DFT results

compound & space group & theory & result \\
\hline
C$_{10}$H$_{16}$Br$_4$Se & C2/c & r²SCAN+rVV10 & distance to the next valence band 0.00 eV \\
BaPdPt$_2$In$_4$ & R$\bar{3}$m & DFT-r2SCAN & bulk modulus 68 GPa \\
TiNbVSn & F$\bar{4}$3m & DFT-r2SCAN & magnetic moment 0.00 μB per atom \\
Zr$_4$Rh$_3$Pd & Pm & DFT-r2SCAN & elastic constant (C46) 0.7 GPa \\
Zr$_4$PtAl & I422 & DFT-r2SCAN & permittivity at 633 nm (ε1) -8.0; permittivity at 633 nm (ε2) 17 \\
KZnAsSe3 & P21/m & r²SCAN+rVV10 & hole mass (along b) 0.31 m_e; hole mass (at 7° from the normal to the bc plane) 1.9 m_e; hole mass (at 7° from c) 7.6 m_e \\
NaBa$_4$Pu$_3$O$_{12}$ & C2/m & DFT-r2SCAN & distance to the next valence band of its spin 0.13 eV \\
Lu$_2$ZnSe$_4$ & Fd$\bar{3}$m & r²SCAN+rVV10 & distance to the next valence band 0.00 eV \\